Simulation summary

bare TiN(100) surface, bis(tert-butylimido)bis(dimethylamido)molybdenum adsorbed on a full inhibitor layer of acetylacetone (enol) (bound by Hacac → C5H7O2* + ½ H2; 3.4 per nm²), 1.78 nm² cell; optB88-vdW//r2SCAN+rVV10 (remark: not checked against measurements; its electronic state is in doubt); molecular adsorption energy (negative if bound): -1.05 eV
β-Si3N4(0001) with 6.0 OH and 6.0 NH per nm², bis(ethylcyclopentadienyl)ruthenium adsorbed on a full inhibitor layer of (dimethylamino)trimethylsilane (bound by SiMe3(NMe2) + H* → SiC3H9* + C2H7N; 2.0 per nm²), less one molecule per cell,, 1.50 nm² cell; r2SCAN+rVV10 (remark: not checked against measurements; the slab has a lower form); molecular adsorption energy (negative if bound): -1.11 eV
bare Co(0001) surface, bis(ethylcyclopentadienyl)ruthenium adsorbed on a full inhibitor layer of acetylacetone (enol) (bound by Hacac → C5H7O2* + ½ H2; 2.7 per nm²), less one molecule per cell,, 1.47 nm² cell; rev-vdW-DF2//r2SCAN+rVV10 (remark: not checked against measurements); molecular adsorption energy (negative if bound): -0.84 eV
bare Mo(110) surface, bis(tert-butylimido)bis(dimethylamido)molybdenum adsorbed on a full inhibitor layer of ethanol (bound by EtOH → C2H5O* + ½ H2; 5.9 per nm²), less one molecule per cell,, 1.54 nm² cell; rev-vdW-DF2//r2SCAN+rVV10 (remark: not checked against measurements; the reference layer relaxed to a lower form); molecular adsorption energy (negative if bound): -0.65 eV
bare Ru(0001) surface, dichlorobis(cyclopentadienyl)hafnium adsorbed on a full inhibitor layer of acetylacetone (enol) (bound by Hacac → C5H7O2* + ½ H2; 2.5 per nm²), 1.57 nm² cell; optB88-vdW//r2SCAN+rVV10 (remark: not checked against measurements); molecular adsorption energy (negative if bound): -1.12 eV
bare W(110) surface, dichlorobis(cyclopentadienyl)hafnium adsorbed on a full inhibitor layer of butanethiol (bound by BuSH → C4H9* + S* + ½ H2; 2.7 per nm²), less one molecule per cell,, 1.48 nm² cell; optB88-vdW//r2SCAN+rVV10 (remark: not checked against measurements; the inhibitors move aside, over an unknown barrier); molecular adsorption energy (negative if bound): -1.15 eV
methyl-functionalized amorphous SiO2 (model of SiOCH) with 2.8 Si-CH3/nm² and 1.4 OH/nm², MoOCl4 adsorbed, 1.45 nm² cell; optB88-vdW//r2SCAN+rVV10 (remark: not checked against measurements; one patch of a glass that a learned potential made; the slab may have a lower form); molecular adsorption energy (negative if bound): -0.87 eV
AlN(0001) with 3/4 ML NH2 and 1/4 ML NH3 on the top-layer Al atoms, Mo(CO)6 adsorbed, 1.00 nm² cell; r2SCAN+rVV10 (remark: not checked against measurements; the polar slab has an unscreened field); molecular adsorption energy (negative if bound): -0.46 eV
monoclinic ZrO2(-111), hydroxylated (4.5 bridging OH per nm²), MoOF4 adsorbed, 1.33 nm² cell; ωB97M-V//r2SCAN+rVV10 (remark: not checked against measurements; includes a rearrangement of the surface); molecular adsorption energy (negative if bound): -3.14 eV
amorphous Al2O3 with 7.2 OH per nm², MoO2Cl2 adsorbed on a full inhibitor layer of 1,2,4-triazole (bound by triazole + OH* → C2H2N3* + H2O; 2.7 per nm²), 1.11 nm² cell; optB88-vdW//r2SCAN+rVV10 (remark: not checked against measurements; one patch of a glass that a learned potential made; the slab has a lower form); molecular adsorption energy (negative if bound): -1.37 eV
amorphous TiO2 with 4.1 OH/nm², H2O adsorbed on a full inhibitor layer of (dimethylamino)trimethylsilane (bound by SiMe3(NMe2) + H* → SiC3H9* + C2H7N; 3.4 per nm²), 1.46 nm² cell; ωB97M-V//r2SCAN+rVV10 (remark: r2SCAN+rVV10 missed its lab check on layers' densities and losses; one patch of a glass that a learned potential made); molecular adsorption energy (negative if bound): -0.43 eV
amorphous HfO2 with 6.7 OH/nm², tetrakis(dimethylamido)hafnium adsorbed on a full inhibitor layer of aniline (bound by aniline + OH* → C6H6N* + H2O; 4.2 per nm²), less one molecule per cell,, 1.19 nm² cell; HSE06-D3(BJ)//r2SCAN+rVV10 (remark: not checked against measurements; one patch of a glass that a learned potential made); molecular adsorption energy (negative if bound): -1.01 eV
bare Cu(111) surface, HfCl4 adsorbed on a full inhibitor layer of methanethiol (bound by MeSH → CH3S* + ½ H2; 6.1 per nm²), less one molecule per cell,, 1.48 nm² cell; rev-vdW-DF2//r2SCAN+rVV10 (remark: not checked against measurements; the inhibitors move aside, over an unknown barrier); molecular adsorption energy (negative if bound): -1.53 eV
bare tetragonal W2N(001), of the β-Mo2N type, RuO4 adsorbed, 1.46 nm² cell; RPBE//r2SCAN+rVV10 (remark: not checked against measurements; its electronic state is in doubt; the slab has a lower form); molecular adsorption energy (negative if bound): -8.48 eV